DFT results

Calculations on a Si dangling bond (backed by three Si) near the interface of SiO2 on Si(001) under 1.5% biaxial compression (0.9 Å into the Si from interface 2) with HSE06 hybrid DFT (remark: one site in one model; this method failed its lab check) yield a vertical charge transition level above the Si VBM (charge 0 → -1) of 1.04 eV, a structural relaxation energy after vertical charging, q = 0 to q = -1 of 0.24 eV, a vertical charge transition level above the Si VBM (charge -1 → 0) of 0.46 eV, a structural relaxation energy after vertical charging, q = -1 to q = 0 of 0.34 eV and a mass-weighted atomic displacement on charge capture or emission, ΔQ (0/-1) of 2.5 amu^½ Å.